crystal  functional  remark  0 K thermochemical threshold energy [eV]
gas-phase dissociative ionization e⁻ + LaH(NHMe)2 → La(NHMe)2⁺ (rearranged) + H + 2 e⁻  CCSD(T)//ωB97X-D3(BJ)  not checked against measurements  7.54
the gas-phase dissociative electron attachment e⁻ + RuOF4 → RuOF3⁻ + F  CCSD(T)//ωB97X-D3(BJ)  not checked against measurements; some of this molecule's thresholds have a large triples correction; a ground state's spin is unsure  -0.58
dissociative ionization of gaseous SiI by electron impact to give Si + I⁺ + 2 e⁻  B2GP-PLYP-D3(BJ)//ωB97X-D3(BJ)  not checked against measurements  13.29
gas-phase dissociative ionization e⁻ + Mo(NtBu)H → MoH + NtBu⁺ (rearranged) + 2 e⁻  CCSD(T)//ωB97X-D3(BJ)  not checked against measurements; some of this molecule's thresholds have a large triples correction  10.48
dissociative electron ionisation of an isolated GaBr3(CO) molecule into GaBr3⁺, neutral CO and 2 outgoing electrons  B2GP-PLYP-D3(BJ)//ωB97X-D3(BJ)  not checked against measurements  10.65
the gas-phase ion-pair formation e⁻ + GeF2(NH2)2 → GeF(NH2)2⁺ + F⁻ + e⁻  ωB97M-V//ωB97X-D3(BJ)  not checked against measurements  9.29
gas-phase dissociative ionization e⁻ + TiCpF → TiF + Cp⁺ + 2 e⁻  B2GP-PLYP-D3(BJ)//ωB97X-D3(BJ)  not checked against measurements  12.72
the gas-phase dissociative ionization e⁻ + IrCl3(OH) → IrCl2(OH)⁺ + Cl + 2 e⁻  ωB97M-V//ωB97X-D3(BJ)  not checked against measurements  11.49
gas-phase dissociative ionization e⁻ + BeMe → Be + CH3⁺ + 2 e⁻  PBE0-D3(BJ)//ωB97X-D3(BJ)  not checked against measurements  12.37
gas-phase electron-impact dissociative ionization e + NClBr → NBr⁺ + Cl + 2e  CCSD(T)//ωB97X-D3(BJ)  not checked against measurements  12.34
gas-phase dissociative electron attachment e⁻ + SiMe2I2 → SiMeI2⁻ + CH3  r2SCAN-D4//ωB97X-D3(BJ)  not checked against measurements  1.05
gas-phase electron-impact dissociative ionization e + GaF2Cl → GaF2⁺ + Cl + 2e  PBE0-D3(BJ)//ωB97X-D3(BJ)  not checked against measurements  13.35
the gas-phase dissociative ionization e⁻ + Zr(SMe)4 → Zr(SMe)3⁺ (rearranged) + SMe + 2 e⁻  PBE0-D3(BJ)//ωB97X-D3(BJ)  not checked against measurements  9.85
gas-phase electron-impact dissociative ionization e + AlClBr → AlCl⁺ + Br + 2e  PBE0-D3(BJ)//ωB97X-D3(BJ)  not checked against measurements  11.61
the gas-phase ion-pair formation e⁻ + GaH3(OMe2) → GaH3⁻ + Me2O⁺ + e⁻  B2GP-PLYP-D3(BJ)//ωB97X-D3(BJ)  not checked against measurements  10.28
gas-phase ion-pair formation e⁻ + Ti(NMe2)3 → Ti(NMe2)2⁺ + NMe2⁻ + e⁻  PBE0-D3(BJ)//ωB97X-D3(BJ)  not checked against measurements  8.77
the gas-phase dissociative electron attachment e⁻ + Si(O)Me → SiMe + O⁻  r2SCAN-D4//ωB97X-D3(BJ)  not checked against measurements  4.83
dissociative electron ionisation of an isolated ClCO molecule giving neutral CO, Cl⁺ and 2 outgoing electrons  r2SCAN-D4//ωB97X-D3(BJ)  not checked against measurements  13.81
formation of the MoI4⁺/I⁻ ion pair in electron collisions with free MoI5 molecules  PBE0-D3(BJ)//ωB97X-D3(BJ)  not checked against measurements  5.69
Br-loss channel forming NO⁻ in DEA to gaseous BrNO  r2SCAN-D4//ωB97X-D3(BJ)  not checked against measurements  1.22
gas-phase dissociative ionization e⁻ + Ru(allyl)I(CO) → Ru(allyl)I + CO⁺ + 2 e⁻  B2GP-PLYP-D3(BJ)//ωB97X-D3(BJ)  not checked against measurements  16.45
gas-phase dissociative electron attachment e⁻ + GaH2Et → GaHEt⁻ + H  r2SCAN-D4//ωB97X-D3(BJ)  not checked against measurements  2.30
gas-phase ion-pair formation e⁻ + GaMeBr2 → GaBr2⁻ + CH3⁺ + e⁻  r2SCAN-D4//ωB97X-D3(BJ)  not checked against measurements  10.02
dissociative electron ionisation of an isolated WH2F molecule giving neutral WH2, F⁺ and 2 outgoing electrons  PBE0-D3(BJ)//ωB97X-D3(BJ)  not checked against measurements  23.10